DFT results

Q: What does LDA give for chalcopyrite MgGeP2 (+3% (001) biaxial strain)?
A: The hole mass (harmonic mean over directions) is 0.239 m_e.

Q: What does rVV10 give for C4Br4S3 in P-1 (at 1 GPa) (remark: doubtful: two programs disagree under rVV10)?
A: The hole mass (harmonic mean over directions) is 2.663 m_e.

Q: What does v2-sregTM give for cubic NaNbO3 (remark: doubtful)?
A: The hole mass (harmonic mean over directions) is 1.596 m_e.

Task: estimate the MS-PBEl result for HfTa2WO10 in P4 (at 10 GPa) (remark: doubtful).
Answer: hole mass (harmonic mean over directions) 0.563 m_e

Task: estimate the r2SCAN result for KCN5O2 in Cc (remark: doubtful).
Answer: hole mass (harmonic mean over directions) 3.719 m_e

Task: estimate the AK13 result for α-cristobalite GeO2 in P41212.
Answer: hole mass (harmonic mean over directions) 3.550 m_e

Q: What does rVV10 give for C4H6O2 in Fdd2 (remark: doubtful)?
A: The hole mass (harmonic mean over directions) is 4.269 m_e.

Task: estimate the r2SCAN+rVV10 result for C4H8Cl2N8Zn in P21/c (at 3 GPa).
Answer: hole mass (harmonic mean over directions) 6.210 m_e

Q: What does r2SCAN+D3(BJ) give for 21H-SiC in P3m1 (+2% biaxial strain in the (0001) plane, other dimensions held)?
A: The hole mass (harmonic mean over directions) is 0.549 m_e, the energy relative to the unstrained cell is 15.68 meV/atom and the mean in-plane stress, positive in tension is 11.75 GPa.
When unstrained SiC (α, P63mc) is measured, the hole mass is 1 m_e (weighted average).

Task: estimate the r2SCAN+D3(BJ) result for C6H22Br4N2Sn in P-1 (at 4 GPa).
Answer: hole mass (harmonic mean over directions) 2.151 m_e

Q: What does rev-vdW-DF2 give for GeClBr in C2/m (at 2 GPa)?
A: The hole mass (harmonic mean over directions) is 1.023 m_e.

Task: estimate the r2SCAN result for PbCd3Se2S2 in P1 (P1 order with 68% unlike pairs).
Answer: hole mass (harmonic mean over directions) 0.814 m_e